Simulation summary

Crystal	Space group	Functional	Result
LaO₆Ra₂Ta	#12	DFT (r2SCAN)	⟨V_Bader⟩(Ra) 26.8 Å³; ⟨V_Bader⟩(La) 17.6 Å³; ⟨V_Bader⟩(Ta) 9.0 Å³; ⟨V_Bader⟩(O) 14.6 Å³
ScHf2Zr	Imm2	DFT (r2SCAN)	⟨V_Bader⟩(Sc) 13.4 Å³; ⟨V_Bader⟩(Hf) 27.1 Å³; ⟨V_Bader⟩(Zr) 24.3 Å³
C19H13BF2N2O2	Cc	r²SCAN+rVV10	⟨V_Bader⟩(C) 10.2 Å³; ⟨V_Bader⟩(H) 6.6 Å³; ⟨V_Bader⟩(B) 1.1 Å³; ⟨V_Bader⟩(O) 14.7 Å³; ⟨V_Bader⟩(N) 11.2 Å³; ⟨V_Bader⟩(F) 16.4 Å³
AsSr₂	#139	r²SCAN+rVV10	⟨V_Bader⟩(Sr) 22.8 Å³; ⟨V_Bader⟩(As) 47.8 Å³
ClO₃TiTm	#12	DFT (r2SCAN)	⟨V_Bader⟩(Tm) 12.8 Å³; ⟨V_Bader⟩(Ti) 7.0 Å³; ⟨V_Bader⟩(O) 13.5 Å³; ⟨V_Bader⟩(Cl) 26.5 Å³
As₃CuGe₂	#44	DFT (r2SCAN)	⟨V_Bader⟩(Cu) 15.7 Å³; ⟨V_Bader⟩(Ge) 19.8 Å³; ⟨V_Bader⟩(As) 25.6 Å³
Cl₆Li₅Na	#12	DFT (r2SCAN)	⟨V_Bader⟩(Na) 8.3 Å³; ⟨V_Bader⟩(Li) 3.7 Å³; ⟨V_Bader⟩(Cl) 30.8 Å³
Bi₂RuSc₃Y₃	#189	r²SCAN+rVV10	⟨V_Bader⟩(Y) 18.6 Å³; ⟨V_Bader⟩(Sc) 14.7 Å³; ⟨V_Bader⟩(Ru) 43.6 Å³; ⟨V_Bader⟩(Bi) 42.5 Å³